First-principles data

PBEsol run on diffusion of the N vacancy along the (10-13) twin boundary in WC-type TaN (remark: not checked against measurements) finished: segregation energy referenced to the identical defect in bulk TaN (negative values favor segregation) = -2.48 eV